| Crystal | Symmetry | Case | Theory | Remark | Result |
|---|---|---|---|---|---|
| tetragonal ScInN2 | I4_1/amd, no. 141 | at 2.5 GPa | DFT (PBEsol) | without LO-TO splitting | maximum zone-center phonon frequency (no LO-TO splitting) 515 1/cm |
| CuAu-ordered InGaP2 | - | - | MS2 | doubtful: it includes the strain energy of another functional's geometry | E_form -0.3 eV atom⁻¹ |